Calculated properties

| crystal | space group | case | theory | energy of fluorine adsorption with the Heyd–Scuseria–Ernzerhof (HSE06) functional [eV] |
|---|---|---|---|---|
| MgZrO3 | R-3 | (0001) surface | the study of adsorption in HSE06 (starting from r2SCAN's structures) | 2.02 |
| (001)-oriented Ruddlesden-Popper SrLa2Al2O7 surface | I4/mmm | - | the study of adsorption in HSE06 (starting from r2SCAN's structures) | 0.87 |
| (10-1)-oriented SrCa(O2)2 surface | C2 | - | the study of adsorption in HSE06 (starting from r2SCAN's structures) | 0.70 |